According to HSE06, an oxygen–silicon defect pair (Oᵢ–Si_C) in 4H-SiC (most stable configuration of each charge state) (remark: not checked against measurements) has a ΔE_f (q = 0) at a hydrostatic volume change ΔV/V_0 = -1.5% of 494 meV, a ΔE_f (q = 0) at a hydrostatic volume change ΔV/V_0 = +1.5% of -484 meV, a strain-induced shift in formation energy under -2% in-plane biaxial strain on (001), charge state q = 0 of 1279 meV, a formation enthalpy change of the defect in charge state 0 with uniaxial loading along [100] to -1% strain, preferred orientation of 171 meV and a formation enthalpy change of the defect in charge state 0 with uniaxial loading along [100] to +1% strain, preferred orientation of -318 meV. According to HSE06, B on Si's site next to C on N's site in Si2N2O in Cmc21 (in its lowest form at each charge) (remark: the supercell may bias an open shell's anisotropy; not checked against measurements) has a formation energy relative to the unstrained crystal at -1.5% hydrostatic volume strain, charge -1, Fermi energy at the valence band edge of -18 meV, a formation energy relative to the unstrained crystal at +1.5% hydrostatic volume strain, charge -1, Fermi energy at the valence band edge of 29 meV, a formation enthalpy change of the defect in charge state -1 with -2% equibiaxial strain in the (001) plane, Fermi energy at the valence-band edge of -59 meV, a formation enthalpy change of the defect in charge state -1 with +2% equibiaxial strain in the (001) plane, Fermi energy at the valence-band edge of 130 meV, a strain-induced shift in formation energy for charge state q = -1 with E_F at the valence band maximum, uniaxial stress along [100], ε = -1% of -20 meV and a strain-induced shift in formation energy for charge state q = -1 with E_F at the valence band maximum, uniaxial stress along [100], ε = +1% of 18 meV. According to HSE06, a hydrogen–hafnium defect pair (Hᵢ–Hf_Y) in C-type Y₂O₃ (most stable configuration of each charge state) (remark: not checked against measurements) has a ΔE_f (q = 0) at a hydrostatic volume change ΔV/V_0 = -1.5% of -68 meV, a ΔE_f (q = 0) at a hydrostatic volume change ΔV/V_0 = +1.5% of 66 meV, a change in defect formation energy at -2% biaxial strain in the (001) plane, most favorable orientation, charge state 0 of -80 meV, a change in defect formation energy at +2% biaxial strain in the (001) plane, most favorable orientation, charge state 0 of 97 meV, a formation enthalpy change of the defect in charge state 0 with uniaxial loading along [110] to -1% strain, preferred orientation of -40 meV and a formation enthalpy change of the defect in charge state 0 with uniaxial loading along [110] to +1% strain, preferred orientation of -2 meV. According to HSE06, a sodium–gold defect pair (Naᵢ–Au_Si) in Si-I (most stable configuration of each charge state) has a formation energy relative to the unstrained crystal at -1.5% hydrostatic volume strain, charge -1, Fermi energy at the valence band edge of 160 meV, a formation energy relative to the unstrained crystal at +1.5% hydrostatic volume strain, charge -1, Fermi energy at the valence band edge of -157 meV, a ΔE_f at -2% biaxial strain in the (001) plane, lowest-energy defect orientation, q = -1, E_F = E_VBM of 111 meV, a strain-induced shift in formation energy for the lowest-energy defect orientation, uniaxial stress along [110], -1% strain, q = -1, E_F = E_VBM of -70 meV and a strain-induced shift in formation energy for the lowest-energy defect orientation, uniaxial stress along [110], +1% strain, q = -1, E_F = E_VBM of -135 meV. At the HSE06 level, Ca on Zr's site next to Ge on Zr's site in monoclinic ZrO2 in P21/c (in its lowest form at each charge) (remark: the pair may not be bound; not checked against measurements) shows a formation energy relative to the unstrained crystal at -1.5% hydrostatic volume strain, charge -4, Fermi energy at the valence band edge of 366 meV, a formation energy relative to the unstrained crystal at +1.5% hydrostatic volume strain, charge -4, Fermi energy at the valence band edge of -311 meV, a formation enthalpy change of the defect in charge state -4 with -2% equibiaxial strain in the (001) plane, Fermi energy at the valence-band edge of 941 meV, a formation enthalpy change of the defect in charge state -4 with +2% equibiaxial strain in the (001) plane, Fermi energy at the valence-band edge of -828 meV, a strain-induced shift in formation energy for charge state q = -4 with E_F at the valence band maximum, uniaxial stress along [100], ε = -1% of 242 meV and a strain-induced shift in formation energy for charge state q = -4 with E_F at the valence band maximum, uniaxial stress along [100], ε = +1% of -245 meV. According to HSE06, a vacancy–scandium defect pair (V_Ga–Sc_Ga) in alpha-GaN (most stable configuration of each charge state) (remark: the spin is unsure; not checked against measurements) has a ΔE_f (q = 0) at a hydrostatic volume change ΔV/V_0 = -1.5% of 160 meV, a ΔE_f (q = 0) at a hydrostatic volume change ΔV/V_0 = +1.5% of -177 meV, a strain-induced shift in formation energy under -2% in-plane biaxial strain on (001), charge state q = 0 of 366 meV, a strain-induced shift in formation energy under +2% in-plane biaxial strain on (001), charge state q = 0 of -505 meV, a formation enthalpy change of the defect in charge state 0 with uniaxial loading along [100] to -1% strain, preferred orientation of 67 meV and a formation enthalpy change of the defect in charge state 0 with uniaxial loading along [100] to +1% strain, preferred orientation of -85 meV. According to HSE06, a gallium–gallium defect pair (Ga_In–Ga_In) in c-In₂O₃ (most stable configuration of each charge state) (remark: the supercell may bias an open shell's anisotropy; not checked against measurements) has a formation energy relative to the unstrained crystal at -1.5% hydrostatic volume strain, charge +1, Fermi energy at the valence band edge of -224 meV, a formation energy relative to the unstrained crystal at +1.5% hydrostatic volume strain, charge +1, Fermi energy at the valence band edge of 210 meV, a ΔE_f at -2% biaxial strain in the (001) plane, lowest-energy defect orientation, q = +1, E_F = E_VBM of -366 meV, a ΔE_f at +2% biaxial strain in the (001) plane, lowest-energy defect orientation, q = +1, E_F = E_VBM of 268 meV, a strain-induced shift in formation energy for the lowest-energy defect orientation, uniaxial stress along [110], -1% strain, q = +1, E_F = E_VBM of -72 meV and a strain-induced shift in formation energy for the lowest-energy defect orientation, uniaxial stress along [110], +1% strain, q = +1, E_F = E_VBM of 38 meV. According to HSE06, a hydrogen–sulfur defect pair (Hᵢ–S_As) in CuAu-I ordered In₀.₅Ga₀.₅As in #115 (ordered phase of the alloy, minimum-energy defect configuration at each q) (remark: the pair may not be bound; not checked against measurements) has a formation energy relative to the unstrained crystal at -1.5% hydrostatic volume strain, charge +2, Fermi energy at the valence band edge of 91 meV, a formation energy relative to the unstrained crystal at +1.5% hydrostatic volume strain, charge +2, Fermi energy at the valence band edge of -89 meV, a formation enthalpy change of the defect in charge state +2 with -2% equibiaxial strain in the (001) plane, Fermi energy at the valence-band edge of 290 meV, a formation enthalpy change of the defect in charge state +2 with +2% equibiaxial strain in the (001) plane, Fermi energy at the valence-band edge of -221 meV, a formation energy at -1% strain under uniaxial stress along [100] (tetragonal axes) relative to the unstrained crystal, charge state +2, energetically most favourable orientation, Fermi level at the valence band maximum of 124 meV and a formation energy at +1% strain under uniaxial stress along [100] (tetragonal axes) relative to the unstrained crystal, charge state +2, energetically most favourable orientation, Fermi level at the valence band maximum of -28 meV. At the HSE06 level, a vacancy–niobium defect pair (V_Sn–Nb_Sn) in rutile SnO₂ in #136 (most stable configuration of each charge state) (remark: not checked against measurements) shows a formation energy relative to the unstrained crystal at -1.5% hydrostatic volume strain, charge -3, Fermi energy at the valence band edge of 143 meV, a formation energy relative to the unstrained crystal at +1.5% hydrostatic volume strain, charge -3, Fermi energy at the valence band edge of -166 meV, a formation enthalpy change of the defect in charge state -3 with -2% equibiaxial strain in the (001) plane, Fermi energy at the valence-band edge of 348 meV, a formation enthalpy change of the defect in charge state -3 with +2% equibiaxial strain in the (001) plane, Fermi energy at the valence-band edge of -414 meV, a strain-induced shift in formation energy for the lowest-energy defect orientation, uniaxial stress along [100], -1% strain, q = -3, E_F = E_VBM of 45 meV and a strain-induced shift in formation energy for the lowest-energy defect orientation, uniaxial stress along [100], +1% strain, q = -3, E_F = E_VBM of -36 meV. At the HSE06 level, Ge on La's site next to interstitial O in hexagonal La2O3 in P-3m1 (in its lowest form at each charge) (remark: not checked against measurements) shows a formation energy relative to the unstrained crystal at -1.5% hydrostatic volume strain, charge -1, Fermi energy at the valence band edge of 88 meV, a formation energy relative to the unstrained crystal at +1.5% hydrostatic volume strain, charge -1, Fermi energy at the valence band edge of -99 meV, a formation enthalpy change of the defect in charge state -1 with -2% equibiaxial strain in the (001) plane, Fermi energy at the valence-band edge of -286 meV, a formation enthalpy change of the defect in charge state -1 with +2% equibiaxial strain in the (001) plane, Fermi energy at the valence-band edge of 29 meV, a strain-induced shift in formation energy for the lowest-energy defect orientation, uniaxial stress along [100], -1% strain, q = -1, E_F = E_VBM of -67 meV and a strain-induced shift in formation energy for the lowest-energy defect orientation, uniaxial stress along [100], +1% strain, q = -1, E_F = E_VBM of -20 meV. At the HSE06 level, a gallium–boron defect pair (Ga_Mg–B_Mg) in cubic MgO in #225 (most stable configuration of each charge state) (remark: not checked against measurements) shows a formation energy relative to the unstrained crystal at -1.5% hydrostatic volume strain, charge +2, Fermi energy at the valence band edge of 41 meV, a formation energy relative to the unstrained crystal at +1.5% hydrostatic volume strain, charge +2, Fermi energy at the valence band edge of -45 meV, a ΔE_f at -2% biaxial strain in the (001) plane, lowest-energy defect orientation, q = +2, E_F = E_VBM of 112 meV, a ΔE_f at +2% biaxial strain in the (001) plane, lowest-energy defect orientation, q = +2, E_F = E_VBM of -76 meV, a strain-induced shift in formation energy for the lowest-energy defect orientation, uniaxial stress along [110], -1% strain, q = +2, E_F = E_VBM of 44 meV and a strain-induced shift in formation energy for the lowest-energy defect orientation, uniaxial stress along [110], +1% strain, q = +2, E_F = E_VBM of 45 meV. According to HSE06, an yttrium–sodium defect pair (Y_Ca–Na_Ca) in cubic CaF₂ in #225 (most stable configuration of each charge state) (remark: not checked against measurements) has a ΔE_f (q = 0) at a hydrostatic volume change ΔV/V_0 = -1.5% of 4 meV, a ΔE_f (q = 0) at a hydrostatic volume change ΔV/V_0 = +1.5% of -7 meV, a change in defect formation energy at -2% biaxial strain in the (001) plane, most favorable orientation, charge state 0 of 0 meV, a change in defect formation energy at +2% biaxial strain in the (001) plane, most favorable orientation, charge state 0 of -27 meV, a formation enthalpy change of the defect in charge state 0 with uniaxial loading along [110] to -1% strain, preferred orientation of -2 meV and a formation enthalpy change of the defect in charge state 0 with uniaxial loading along [110] to +1% strain, preferred orientation of -6 meV.